- Ti-Ni-Sn compound Ti₂Ni₂Sn (P4₂/mnm): DFT (r2SCAN) interband ε2 at 3 eV 18, interband ε2 at 5 eV 9.9
- rubidium thallium indium bromide RbTl₂In₃Br₆ (C2/m): hybrid DFT (HSE06) theoretical electronic band gap 2.54 eV
- strontium iron rhodium phosphide SrFeRhP₂ (I-4m2): DFT (r2SCAN) intraband plasma frequency 2.27 eV, rms Fermi velocity ⟨v_F²⟩^(1/2) 2.03 ×10⁵ m/s, figure of merit ρ0λ 21.7 ×10⁻¹⁶ Ω m², plasma frequency along the direction where it is lowest 1.49 eV, largest principal plasma frequency 2.57 eV, resistivity–mean free path product along the best axis 17.1 ×10⁻¹⁶ Ω m²
- Sc2PO (R-3m): DFT (r2SCAN) bandwidth of hyperbolic dispersion 0.00 eV, average interband ε₂ between 800 and 2500 nm 10
- plutonium osmium hydride PuOsH₅ (Cmcm): DFT (r2SCAN) total magnetic moment per atom 0.00 μ_B/atom
- sodium lithium manganese bromide Na₂LiMnBr₆ (P1): hybrid DFT (HSE06) theoretical electronic band gap 1.04 eV
- Ba12Au6Sb (Im-3): DFT (r2SCAN) formation energy per atom -0.65 eV per atom
- La2Ir2Ge2C (C2/m): DFT (r2SCAN) electron occupation of the 5d subshell per lanthanum atom 2.1, lanthanum 5d band centre (filled states only, Fermi level at zero) -2.87 eV, electron occupation of the 4f subshell per lanthanum atom 0.2, lanthanum 4f band centre (filled states only, Fermi level at zero) -2.00 eV, electron occupation of the 5d subshell per iridium atom 7.7, iridium 5d band centre (filled states only, Fermi level at zero) -3.78 eV